Computed values

compound	case	method	remark	thermodynamic charge transition level ε(+2/0) referenced to the GaN valence band maximum [eV]
F_N substitutional defect near the SiO2/GaN interface, polar-face model	3.2 Å into the GaN from interface 1, the Ga face, (0001), of GaN against SiO2	HISS	one site in one model; the same calculation in HSE06 missed its lab check	2.97